DFT results

Task: estimate the r²SCAN+U result for BaLaO₆SrW in P1̄.
Answer: bulk-to-shear modulus ratio 2.70, longitudinal elastic wave velocity (vl) 5.30 km/s, S-wave velocity VS 2.64 km/s, average speed of sound 2.96 km/s, Debye temperature 353 K and lower limit of lattice thermal conductivity 0.94 W/mK

Task: estimate the r2SCAN result for B₂Ir₃Pu in P6/mmm (remark: metallic, and in good metals electrons carry most of the heat).
Answer: bulk-to-shear modulus ratio 1.80, longitudinal elastic wave velocity (vl) 5.13 km/s, S-wave velocity VS 2.90 km/s, average speed of sound 3.22 km/s, Debye temperature 403 K and lower limit of lattice thermal conductivity 1.1 W/mK

Q: What does r2SCAN give for Al₂AuTi₂ in P4/mbm (remark: metallic, and in good metals electrons carry most of the heat)?
A: The bulk-to-shear modulus ratio is 1.48, the longitudinal elastic wave velocity (vl) is 5.89 km/s, the S-wave velocity VS is 3.51 km/s, the average speed of sound is 3.88 km/s, the Debye temperature is 453 K and the lower limit of lattice thermal conductivity is 1.1 W/mK.

Q: What does r²SCAN+rVV10 give for arsenic monosulfide in Pbcn?
A: The bulk-to-shear modulus ratio is 1.52, the longitudinal elastic wave velocity (vl) is 3.38 km/s, the S-wave velocity VS is 2.00 km/s, the average speed of sound is 2.21 km/s, the Debye temperature is 234 K and the lower limit of lattice thermal conductivity is 0.52 W/mK.